| formula | system | functional | remark | energy relative to the polar form [meV per 8-atom cell] |
|---|---|---|---|---|
| monolayer NbOF2 in the NbOI2 structure | undistorted form, cell fixed to the polar phase | HSE06 on r²SCAN+rVV10 geometries | not checked against measurements | 30.29 |
| monolayer HfOCl2 in the NbOI2 structure | undistorted form, cell fixed to the polar phase | r²SCAN+rVV10 | not checked against measurements; it has no polar well | 0.0 |
| NbOI2-type monolayer of NbOFCl (F above, Cl below) | in a form with the cell's two metals shifted opposite ways, on its own relaxed lattice | LDA | not checked against measurements; it has no polar well | -0.15 |
| an NbOI2-type monolayer of TaOI2 | in a form with no polar shift, on its own relaxed lattice | r²SCAN+rVV10 | not checked against measurements; it has no polar well | 0.0 |
| NbOI2-type monolayer of TaOClI (Cl above, I below) | undistorted form, cell fixed to the polar phase | r²SCAN+rVV10 | not checked against measurements; it has no polar well | 0.0 |
| monolayer HfOI2 in the NbOI2 structure | zero-polarization structure, full cell relaxation | GGA-PBEsol | not checked against measurements; it has no polar well | 0.0 |
| monolayer TaOClBr in the NbOI2 structure with alternating Cl and Br bridges and metal–metal dimers across the Cl bridges | in a form with the metals paired across the other halogen, from a polar start, on its own relaxed lattice | r²SCAN+rVV10 | not checked against measurements; it has no polar well | -8.03 |